First-principles data

Within TASK, a C vacancy near the interface of nitrided SiO2 on the polar faces of 4H-SiC (5.8 Å into the 4H-SiC from interface 2, the C face, (000-1), of 4H-SiC against nitrided SiO2, at a site bonded to 4 Si) (remark: one site in one model; shallow levels aren't counted) is found to have a stable charge state in the p-type limit (EF at the top of the 4H-SiC valence band) of 2 e and a q(EF = EC), 4H-SiC of -2 e.

Within r2SCAN on PBEsol geometries, randomly placed Mg atoms on Ru sites in Ru (P63/mmc) (3.1 per 100 lattice sites) is found to have an approx. Ru share of PDOS(EF) of 100 % and an approx. Mg share of PDOS(EF) of 0.0 %.